compound  symmetry  system  functional  remark  result
In2GaS  Cmcm  -  r2SCAN+SOC  -  computed E_gap 0.00 eV
ZrCr2MnO8  Cm  on the lattice of TiCr2MnO8  r²SCAN  -  ⟨d_NN⟩ 1.802 Å; average distance from the Zr site to its 6 nearest neighbors 2.026 Å
Mo₃S₃Se₂Te  Cm  -  r2SCAN+D3(BJ)  doubtful  electron effective mass 0.65 m0
MgHg4Se2Te3  R3m  -  r²SCAN  -  E_form -0.37 eV/atom